Computed values

V13Rh3 [Amm2]
functional: DFT-r2SCAN
Fermi-level DOS projected onto V 3d orbitals (per eV per V atom): 0.63
Fermi-level DOS projected onto Rh 4d orbitals (per eV per Rh atom): 0.36